First-principles data

formula & symmetry & case & experiment & theory & remark & result \\
\hline
WAgCu(110) slab & I4mm & 13.5 Å thick layer & - & r2SCAN & - & DOS within ~0.2 eV of E$_F$ 0.618 states/eV per atom \\
Co4Pt5Ni & P4/mmm & (110) surface, 7.5 Å film & - & AM05 & - & DOS within ~0.2 eV of E$_F$ 1.530 states/eV per atom; electron spin polarization in an energy window around E$_F$ -60.37 %; highest spin moment of any atom 2.025 μ_B \\
Pd$_3$Sb$_2$(010) slab & Ibam & 5.4 Å thick layer & - & HSE06 & doubtful & DOS within ~0.2 eV of E$_F$ 0.553 states/eV per atom \\
YIrGa & Pnma & (001) surface, 3.8 Å film & - & r2SCAN & doubtful & DOS within ~0.2 eV of E$_F$ 0.486 states/eV per atom \\
CaNi4Si2 & P42/mnm & (001) surface, 3.6 Å film & - & SCAN+rVV10 & - & DOS within ~0.2 eV of E$_F$ 0.785 states/eV per atom \\
MgLa2 & P4/mmm & (110) surface, 7.9 Å film & - & r2SCAN+SOC & - & DOS within ~0.2 eV of E$_F$ 1.251 states/eV per atom \\
Ni$_5$CuAl$_4$ & P4/mmm & - & - & r2SCAN & doubtful & DOS within ~0.2 eV of E$_F$ 0.480 states/eV per atom \\
Nb & Cccm & - & - & PBEsol & - & DOS within ~0.2 eV of E$_F$ 1.084 states/eV per atom \\
YCoSb2 & P4/nmm & - & - & LDA & - & DOS within ~0.2 eV of E$_F$ 0.629 states/eV per atom; electron spin polarization in an energy window around E$_F$ 3.14 %; highest spin moment of any atom 0.779 μ_B \\
Y$_2$Pt$_6$Si(0001) slab & R$\bar{3}$m & 17.3 Å thick layer & - & r2SCAN & - & DOS within ~0.2 eV of E$_F$ 0.285 states/eV per atom \\
Rh$_2$NiAl$_3$(110) slab & P4/mmm & 4.2 Å thick layer & - & HSE06 & - & DOS within ~0.2 eV of E$_F$ 0.468 states/eV per atom \\
SnAu(110) slab & Pm$\bar{3}$m & 9.9 Å thick layer & - & PBEsol & - & DOS within ~0.2 eV of E$_F$ 0.446 states/eV per atom \\
HfTi$_2$O(100) slab & Cmmm & 11.4 Å thick layer & - & r2SCAN & - & DOS within ~0.2 eV of E$_F$ 0.764 states/eV per atom \\
V$_2$AlN(11$\bar{2}$0) slab & P6$_3$/mmc & 5.7 Å thick layer & - & PBEsol & - & DOS within ~0.2 eV of E$_F$ 0.969 states/eV per atom \\
TiNb$_3$Ga$_2$ & Cmmm & - & - & vdW-DF2 & - & DOS within ~0.2 eV of E$_F$ 0.772 states/eV per atom \\
VPd5 & Cmmm & (100) surface, 5.8 Å film & - & LDA & - & DOS within ~0.2 eV of E$_F$ 1.165 states/eV per atom; highest spin moment of any atom 1.604 μ_B \\
TaSn2S4Se2 & Cm & sheet, 1 layer & - & MS-PBEl & - & DOS within ~0.2 eV of E$_F$ 0.193 states/eV per atom \\
RuRh4 & R-3m & - & - & PBEsol & - & DOS within ~0.2 eV of E$_F$ 1.166 states/eV per atom \\
WRu6Al5 & Cmmm & (010) surface, 19.0 Å film & - & MGGAC & - & DOS within ~0.2 eV of E$_F$ 0.478 states/eV per atom \\
UIr$_2$Si$_2$(100) slab & P4/nmm & 8.1 Å thick layer & - & HSE06 & not the ground state & DOS within ~0.2 eV of E$_F$ 0.410 states/eV per atom; electron spin polarization in an energy window around E$_F$ -16.22 %; highest spin moment of any atom 2.096 μ_B \\
Zr$_2$Pd$_3$NiAl$_2$(11$\bar{2}$0) slab & P3m1 & 8.4 Å thick layer & - & PBEsol & - & DOS within ~0.2 eV of E$_F$ 0.691 states/eV per atom \\
ScNiAl(10$\bar{1}$0) slab & P$\bar{6}$2m & 5.9 Å thick layer & - & HSE06 & - & DOS within ~0.2 eV of E$_F$ 0.568 states/eV per atom \\
L10 VRh(110) slab & - & 15.3 Å thick layer & - & r2SCAN & - & DOS within ~0.2 eV of E$_F$ 1.020 states/eV per atom \\
Ba$_3$Ag$_4$Sn$_2$(010) slab & C2/m & 4.8 Å thick layer & - & r2SCAN & - & DOS within ~0.2 eV of E$_F$ 0.572 states/eV per atom \\
hexagonal close-packed nickel & - & - & Ni (fcc, Fm-3m): ordered moment = 0.6 μB (for Ni, 0 K, neutron diffraction) & LDA & - & DOS within ~0.2 eV of E$_F$ 2.030 states/eV per atom; mean Fermi velocity ⟨v$_F$⟩ 1.916 10⁵ m/s; electron spin polarization in an energy window around E$_F$ -82.15 %; highest spin moment of any atom 0.572 μ_B \\
TaTi$_2$Sn$_2$Se$_{10}$ & C2/m & nanosheet, 2-layer & - & r2SCAN+D3(BJ)-ATM & doubtful: the cells may differ in a second way, such as a distortion that only some of them made, so their differences needn't come from the stated change & DOS within ~0.2 eV of E$_F$ 0.302 states/eV per atom \\
Y$_2$Sb & I4/mmm & - & - & PBEsol & - & DOS within ~0.2 eV of E$_F$ 1.116 states/eV per atom; G$_H$ 40.27 GPa; modulus of elasticity (Hill average) 100.9 GPa; second-order elastic constant C$_{11}$ 104.5 GPa; second-order elastic constant C$_{12}$ 48.66 GPa; second-order elastic constant C$_{13}$ 41.16 GPa \\
NiFe & - & thin (110)-oriented layer, film thickness ~9 Å, {100}-oriented with respect to the parent cubic axes, Cu in place of the outermost Fe & - & PBEsol & - & DOS within ~0.2 eV of E$_F$ 0.766 states/eV per atom; electron spin polarization in an energy window around E$_F$ -65.80 %; highest spin moment of any atom 2.641 μ_B \\
MgAgBi & F$\bar{4}$3m & - & - & HSEsol & - & DOS within ~0.2 eV of E$_F$ 0.168 states/eV per atom; mean Fermi velocity ⟨v$_F$⟩ 8.809 10⁵ m/s \\
MgIn$_6$Sn$_2$(11$\bar{2}$0) slab & P$\bar{3}$m1 & 7.8 Å thick layer & - & PBEsol & doubtful & DOS within ~0.2 eV of E$_F$ 0.407 states/eV per atom \\
Mg$_4$ZnGa(110) slab & P4/mmm & 6.9 Å thick layer & - & vdW-DF-C09 & doubtful & DOS within ~0.2 eV of E$_F$ 0.456 states/eV per atom \\
ScCr$_2$Ga$_4$ & I4/mmm & - & - & LDA & - & DOS within ~0.2 eV of E$_F$ 0.618 states/eV per atom; electron spin polarization in an energy window around E$_F$ 3.15 %; highest spin moment of any atom 0.343 μ_B \\